Compound & Functional & Remark & Static relative permittivity \\
\hline
amorphous As$_{0.35}$Te$_{0.3}$Sb$_{0.2}$Ge$_{0.15}$ & r²SCAN & a learned potential made the glass & 27.7 \\
amorphous Ti39Hf31Zr19Nb11 oxide & r²SCAN & a learned potential made the glass & 22.2 \\
amorphous silicon aluminum oxynitride (Si$_{0.95}$Al$_{0.05}$O$_{0.067}$N$_{1.272}$) & r²SCAN & a learned potential made the glass & 9.05 \\
amorphous Ta$_{0.5}$Ti$_{0.43}$Nb$_{0.07}$O$_{2.29}$ & r²SCAN & a learned potential made the glass & 22.1 \\
amorphous Zn$_{0.51}$Si$_{0.3}$W$_{0.19}$O$_{1.68}$ & r²SCAN & a learned potential made the glass & 8.83 \\
amorphous Si$_{0.5}$B$_{0.45}$K$_{0.05}$O$_{1.7}$ & r²SCAN & a learned potential made the glass & 4.01 \\
amorphous Si55B45 oxide & r²SCAN & a learned potential made the glass & 3.78 \\
amorphous Hf$_{0.5}$Ti$_{0.33}$W$_{0.17}$O$_{2.17}$ & r²SCAN & a learned potential made the glass & 19.7 \\
amorphous Ti$_{0.8}$Nb$_{0.12}$Pb$_{0.08}$O$_x$ & r²SCAN & a learned potential made the glass & 30.8 \\
amorphous Si$_{0.81}$P$_{0.19}$O$_x$ & r²SCAN & a learned potential made the glass & 4.05 \\
amorphous Zn65W20Si15 oxide & r²SCAN & a learned potential made the glass & 11.9 \\
amorphous Hf80Si20 oxynitride with 50% N & r²SCAN & a learned potential made the glass & 20.6 \\